Computed values

We ran PET-OMAD-S (machine-learned potential) on the (100) ZrTiSi2 surface [Pmn21, #31] (film thickness 7.4 Å) and found that its surface energy is 2.04 J/m2. When a F_O center (next to 1 Hf and 2 Ti) in hafnium titanate [C2, #5] (F doping level: 5%) is calculated with DFT-PBEsol (remark: doubtful), the net spin moment of the cell is 0.121 μB and the largest spin moment on one atom is 0.020 μB. When the (010) PdCdO3 surface [Cc, #9] (film thickness 21.3 Å) is calculated with hybrid DFT (HSE06), the calculated smallest direct gap is 0.284 eV. When an Al_In^{0} center in InGaAl2N4 [Pm, #6] (simulation box of 32 atoms) is calculated with MS2, the calculated widest gap near the Fermi level is 2.316 eV and the calculated gap between filled and empty levels is 2.316 eV. We ran DFT-PBE on the (100) surface of MgCd4S4Te [I-4m2] (4.3 Å film) and found that its mean distance to the nearest neighbour is 2.486 Å, its distance between the film's outermost nuclei is 4.173 Å and its shortest distance between two atoms is 2.376 Å. When chalcopyrite magnesium silicon arsenide [I-42d, #122] is calculated with DFT-PBEsol, the formation energy is -0.29 eV/atom. As measured, bulk GeSe2 (P21/c) has a band gap of 2.5 eV (crystalline). When the (110) surface of GeSe2 [I-42d] (8.6 Å film) is calculated with HSE06@PBE, the calculated smallest direct gap is 2.448 eV. We ran MACE-MPA-0 (machine-learned potential) on In6Ga2P6AsSb [Cm, #8] and found that its shear modulus (Hill average) is 27.44 GPa, its Young's modulus (Hill average) is 71.84 GPa, its highest zone-centre vibration of the computed cell is 334.7 cm⁻¹ and its energy of mixing from In8P6AsSb and Ga8P6AsSb in the Cm structure is 4.675 meV/atom. We ran DFT-PBEsol on a v_Si^{0} center (site 2 of 9) in CSi3 [Pm, #6] (supercell size: 24 atoms, chemical potential limit: C-rich) and found that its formation energy is 0.44 eV. When the (11-20) surface of Na2PdC2 [P-3m1] (6.7 Å film) is calculated with DFT (r2SCAN), the ionization potential is 3.97 eV. When MgZn2HgSe4 [Pmm2] is calculated with DFT-PBE, the formation energy is -0.70 eV/atom. When the (11-20) In2Ga2As3Sb surface [R3m, #160] (film thickness 6.4 Å) is calculated with DFT (r2SCAN) (remark: doubtful: it includes the strain energy of another functional's geometry), the surface energy is 0.59 J/m2. We ran DFT-PBEsol on the (111) AuCu3-type LuPd3 surface (film thickness 9.3 Å) and found that its surface energy is 1.71 J/m2. We ran DFT-PBEsol on a Pt_Ni center in NbNiSi [F-43m, #216] (site fraction 1/8) and found that its substitution energy is -0.26 eV. We ran DFT-PBEsol on the (010) surface of HfTaNbC3 [Imm2] (4.5 Å film) and found that its work function is 3.30 eV. When RuCo5Al6 [P4/mmm] is calculated with DFT (LDA), the density of states within about 0.4 eV of the Fermi level is 0.460 states/eV per atom. As measured, bulk Sn (α, Fd-3m) has a band gap of 0.0 eV (0 K). When the (0001) surface of hexagonal diamond Sn [P63/mmc] (3.8 Å film, hydrogen-capped) is calculated with DFT (r2SCAN), the calculated band gap is 0.91 eV. We ran SevenNet-0+D3(BJ) (machine-learned potential) on the (0001) alpha-quartz germania surface [P3221, #154] (film thickness 5.7 Å) and found that its surface energy is 1.76 J/m2. When a thin film exposing the (010) face of PtNiSi2 (thickness: approx. 12 Å, indexing: ordered cell) is calculated with DFT-PBE, the density of states within about 0.2 eV of the Fermi level is 0.506 states/eV per atom. We ran PBE+D3(BJ) on WMoSTe3 [Pmn21, #31] and found that its volume is 22.7 Å³/atom. We ran DFT-PBE on a neutral N vacancy (next to 5 Sc and 1 Y) in YSc5N6 [C2/m] (36-atom cell, from the pure elements) (remark: doubtful: it includes the strain energy of another functional's geometry) and found that its formation energy is 3.66 eV. We ran DFT (r2SCAN) on a Sb_Se center in selenium [P3121, #152] (biaxial ε∥ = -0.8% on (0001), doping level 1/27) (remark: doubtful: it includes the strain energy of another functional's geometry) and found that its substitution energy is 0.07 eV. When a v_O^{0} center (2-fold site) in BaPbNb2O6 [P4/mmm, #123] (simulation box of 40 atoms) is calculated with DFT-PBEsol, the density of states within about 0.4 eV of the Fermi level is 0.263 states/eV per atom. When the (010) surface of InGaAlN3 [Cm] (8.1 Å film) is calculated with DFT-PBE, the ionization potential is 5.36 eV.